Simulation summary

epsilon-NbN by r²SCAN -> ρ 8.25 g/cm^3, energy relative to the most stable decomposition products -99 meV atom⁻¹, cohesion energy 6.94 eV atom⁻¹, total density of states (TDOS) at E$_{F}$ 0.13 per eV per atom; vs experimental value: NbN (NaCl type, Fm-3m): density = 8.4 g/cm³, cohesive energy = 7.49 eV per atom
YPt2In (P63/mmc) by r²SCAN -> ρ 12.19 g/cm^3, energy relative to the most stable decomposition products -27 meV atom⁻¹, cohesion energy 5.53 eV atom⁻¹, total density of states (TDOS) at E$_{F}$ 0.56 per eV per atom
HfTeSe (P3m1, trigonal) by r²SCAN+rVV10 -> ρ 7.60 g/cm^3, energy relative to the most stable decomposition products 8 meV atom⁻¹, cohesion energy 5.22 eV atom⁻¹
Nb$_{4}$BC$_{4}$ (P3m1, trigonal) by r²SCAN -> ρ 7.59 g/cm^3, cohesion energy 7.32 eV atom⁻¹, total density of states (TDOS) at E$_{F}$ 0.346 per eV per atom
CdMn$_{3}$O$_{4}$ (I$\bar{4}$2m, tetragonal) by r²SCAN+U -> ρ 5.06 g/cm^3, energy relative to the most stable decomposition products 39 meV atom⁻¹
K3OF (R-3) by r²SCAN -> ρ 2.20 g/cm^3, cohesion energy 3.07 eV atom⁻¹
RbCrH$_{2}$S (Cmcm, orthorhombic) by r²SCAN -> ρ 2.78 g/cm^3, cohesion energy 3.00 eV atom⁻¹
zircon-type TaBO$_{4}$ by r²SCAN -> ρ 8.00 g/cm^3, energy relative to the most stable decomposition products -68 meV atom⁻¹, cohesion energy 7.18 eV atom⁻¹; vs experimental value: density = 7.86 g/cm³ (behierite)
Li$_{2}$BaRh$_{4}$Ge$_{2}$ (P4/mmm, tetragonal) by r²SCAN -> ρ 7.66 g/cm^3, cohesion energy 4.28 eV atom⁻¹, total density of states (TDOS) at E$_{F}$ 0.45 per eV per atom
MoBP (P6$_{3}$mc, hexagonal), spin polarisation off by r²SCAN -> ρ 6.51 g/cm^3, cohesion energy 4.77 eV atom⁻¹, total density of states (TDOS) at E$_{F}$ 0.576 per eV per atom
LuTi$_{4}$C$_{5}$ (R$\bar{3}$m, rhombohedral) by r²SCAN -> ρ 6.51 g/cm^3, energy relative to the most stable decomposition products 95 meV atom⁻¹, cohesion energy 6.90 eV atom⁻¹, total density of states (TDOS) at E$_{F}$ 0.26 per eV per atom
Th$_{2}$N$_{2}$S (P$\bar{3}$m1, trigonal) by r²SCAN+rVV10 -> ρ 9.04 g/cm^3, energy relative to the most stable decomposition products -284 meV atom⁻¹, cohesion energy 7.42 eV atom⁻¹; vs experimental value: density = 9.04 g/cm³ (Ce2O2S type, X-ray density, X-ray diffraction)
Rb$_{2}$KVCl$_{5}$ (P4/mmm, tetragonal) by PBEsol -> ρ 2.84 g/cm^3
CaCuN (I4/mmm) by PBE -> ρ 3.96 g/cm^3, energy relative to the most stable decomposition products -50 meV atom⁻¹, cohesion energy 4.10 eV atom⁻¹, total density of states (TDOS) at E$_{F}$ 0.09 per eV per atom
KMn$_{2}$Cr$_{2}$O$_{8}$ (Cm, monoclinic) by r²SCAN -> ρ 4.61 g/cm^3, energy relative to the most stable decomposition products -30 meV atom⁻¹, cohesion energy 5.06 eV atom⁻¹
Rb$_{3}$GdI$_{6}$ (R3, rhombohedral) by PBE -> ρ 3.61 g/cm^3, energy relative to the most stable decomposition products 9 meV atom⁻¹, cohesion energy 2.88 eV atom⁻¹
H$_{3}$PO$_{2}$Cl (P1, triclinic) by r²SCAN+D4 -> ρ 1.71 g/cm^3
NaLi$_{2}$BN$_{2}$ (I4/mmm, tetragonal) by r²SCAN+rVV10 -> ρ 2.03 g/cm^3, energy relative to the most stable decomposition products 10 meV atom⁻¹, cohesion energy 4.27 eV atom⁻¹
Cs$_{2}$Sn$_{2}$Se$_{5}$ (I$\bar{4}$2m, tetragonal) by r²SCAN+rVV10 -> ρ 4.25 g/cm^3, energy relative to the most stable decomposition products 59 meV atom⁻¹, cohesion energy 3.28 eV atom⁻¹
Sc$_{2}$GaAl (Cmcm, orthorhombic) by r²SCAN -> ρ 3.98 g/cm^3, cohesion energy 4.12 eV atom⁻¹, total density of states (TDOS) at E$_{F}$ 0.633 per eV per atom
PbSnTe$_{2}$ (R$\bar{3}$m, rhombohedral) by rev-vdW-DF2 -> ρ 7.20 g/cm^3, energy relative to the most stable decomposition products 5 meV atom⁻¹
Tm$_{3}$In (Pm$\bar{3}$m, cubic) by r²SCAN -> ρ 9.57 g/cm^3, energy relative to the most stable decomposition products 22 meV atom⁻¹, total density of states (TDOS) at E$_{F}$ 0.87 per eV per atom
Fe2S3 (Cmc21) by r²SCAN+rVV10 -> ρ 3.34 g/cm^3, energy relative to the most stable decomposition products 116 meV atom⁻¹, cohesion energy 4.26 eV atom⁻¹; vs experimental value: Fe2S3 (phase not stated): density = 4.3 g/cm³ (given as specific gravity)
NiScAsO$_{6}$ (P312, trigonal) by r²SCAN+U -> ρ 5.06 g/cm^3, energy relative to the most stable decomposition products 53 meV atom⁻¹
TlAlSBr$_{2}$ (Immm, orthorhombic) by r²SCAN+rVV10 -> ρ 4.73 g/cm^3, energy relative to the most stable decomposition products 55 meV atom⁻¹, cohesion energy 3.53 eV atom⁻¹
CeRu2B2 (Fddd) by PBE -> ρ 8.23 g/cm^3, energy relative to the most stable decomposition products 1 meV atom⁻¹, cohesion energy 6.60 eV atom⁻¹, total density of states (TDOS) at E$_{F}$ 0.79 per eV per atom
NaCuMn2F8 (P2) by r²SCAN -> ρ 3.96 g/cm^3, energy relative to the most stable decomposition products 15 meV atom⁻¹, cohesion energy 4.19 eV atom⁻¹
C5H4O2S2 (P-1) by r²SCAN+D4 -> ρ 1.69 g/cm^3, energy relative to the most stable decomposition products 222 meV atom⁻¹
Ca12Ni2Pb3 (I4/mmm) by r²SCAN -> ρ 3.87 g/cm^3, energy relative to the most stable decomposition products 53 meV atom⁻¹, cohesion energy 2.87 eV atom⁻¹, total density of states (TDOS) at E$_{F}$ 0.30 per eV per atom
NiMnTeO$_{6}$ (P4$_{2}$nm, tetragonal) by r²SCAN+U -> ρ 6.05 g/cm^3, energy relative to the most stable decomposition products -16 meV atom⁻¹
NaGa(CO$_{3}$)$_{2}$ (R$\bar{3}$, rhombohedral) by r²SCAN -> ρ 3.51 g/cm^3, energy relative to the most stable decomposition products -65 meV atom⁻¹, cohesion energy 5.39 eV atom⁻¹
Mg$_{3}$MoRhH$_{15}$ (R3, rhombohedral), spin polarisation off by r²SCAN -> ρ 2.82 g/cm^3, cohesion energy 2.77 eV atom⁻¹